Simulation summary

orthorhombic NaY2CuS4 in Cmcm, No. 63 (uniaxially strained by +0.75% along [001]) was studied in MACE-MPA-0+D3(BJ) (machine-learned potential), where its E(ε) − E(0) equals 0.325 meV per atom and its uniaxial stress (+ tensile, − compressive) equals 0.666 GPa. monoclinic TiNbN2 in C2/m, No. 12 (uniaxially strained by +0.75% along [010]) was studied in PET-MAD-S 1.6 (machine-learned potential), where its E(ε) − E(0) equals 0.480 meV per atom and its uniaxial stress (+ tensile, − compressive) equals 2.091 GPa. Within DFT-PBE, hexagonal La2O2S in P-3m1, No. 164 (-0.75% biaxial strain parallel to (0001)) is found to have an E(ε) − E(0) of 1.381 meV per atom and an average in-plane stress (tensile positive) of -1.367 GPa. Within Tersoff (force field), trigonal Ge3Si in P3m1, No. 156 (-2.25% biaxial strain parallel to (0001)) is found to have an E(ε) − E(0) of 13.89 meV per atom and an average in-plane stress (tensile positive) of -4.646 GPa. Ga2Al2GeO8 in Cm (+1.6% biaxial strain in the (001) plane) was studied in SevenNet-l3i5 (machine-learned potential), where its E(ε) − E(0) equals 5.589 meV per atom and its average in-plane stress (tensile positive) equals 5.147 GPa. trigonal Mo2S2SeTe in P3m1, No. 156 (uniaxially strained by +1% along [0001]) was studied in PBE+D2, where its E(ε) − E(0) equals 0.384 meV per atom and its uniaxial stress (+ tensile, − compressive) equals 0.583 GPa. TiO2-II in Pbcn, No. 60 (uniaxially strained by -0.5% along [001]) was studied in MACE-MPA-0 (machine-learned potential), where its E(ε) − E(0) equals 0.194 meV per atom and its uniaxial stress (+ tensile, − compressive) equals -1.189 GPa. Within DFT-PBE, monoclinic SiGeO4 in P2_1, No. 4 (+3% biaxial strain parallel to (001)) is found to have an E(ε) − E(0) of 3.179 meV per atom and an average in-plane stress (tensile positive) of 1.145 GPa. CdZnS2 in P3m1 (+1.5% uniaxial strain along [1-100], other dimensions held) was studied in PET-MAD-S 1.6 (machine-learned potential), where its E(ε) − E(0) equals 1.357 meV per atom and its uniaxial stress (+ tensile, − compressive) equals 1.317 GPa. Within MEAM (force field), rhombohedral PdNi in R-3m, No. 166 (+1.5% biaxial strain parallel to (0001)) is found to have an E(ε) − E(0) of 5.737 meV per atom and an average in-plane stress (tensile positive) of 4.430 GPa. Within PET-OMAD-S (machine-learned potential), nitratine (NaNO3) in R-3c, No. 167 (+2.4% biaxial strain parallel to (0001)) is found to have an E(ε) − E(0) of 2.694 meV per atom and an average in-plane stress (tensile positive) of 1.422 GPa. Within PET-OMAD-S+D3(BJ) (machine-learned potential), YSc2N3 in P-3m1 (-1.6% uniaxial strain along [1-100]) is found to have an E(ε) − E(0) of 3.484 meV per atom and a uniaxial stress (+ tensile, − compressive) of -5.940 GPa. trigonal Cd2ZnSe3 in P3m1, No. 156 (-1.5% biaxial strain parallel to (11-20)) was studied in Stillinger-Weber (force field), where its E(ε) − E(0) equals 4.075 meV per atom and its average in-plane stress (tensile positive) equals -1.722 GPa. Within DFT-PBE, wurtzite ZnS in P6_3mc, No. 186 (uniaxially strained by +1% along [0001]) is found to have an E(ε) − E(0) of 0.621 meV per atom and a uniaxial stress (+ tensile, − compressive) of 1.153 GPa. Within DFT-PBEsol, Heusler TiFe2Sn (biaxially strained by -1.5% in the (001) plane, cell otherwise fixed) is found to have an E(ε) − E(0) of 10.03 meV per atom and an average in-plane stress (tensile positive) of -7.942 GPa. 3R-WS2 in R3m (-2.25% biaxial strain in the (0001) plane) was studied in PET-OMat-S+D3(BJ) (machine-learned potential), where its E(ε) − E(0) equals 16.43 meV per atom and its average in-plane stress (tensile positive) equals -6.812 GPa.